HISS predicts that interstitial H near the interface of amorphous Al2O3 on amorphous InGaZn4O7 (1.7 Å into the amorphous InGaZn4O7 from interface 2, bonded to 1 O at charge +1, bonded to 2 Zn at charge -1) (remark: one site in one model; one charge is only metastable; the glass itself may hold the carrier; its depth differs with its charge; the same calculation in HSE06 missed its lab check) has a (+1/-1) charge transition level above the VBM of amorphous InGaZn4O7 of 4.00 eV.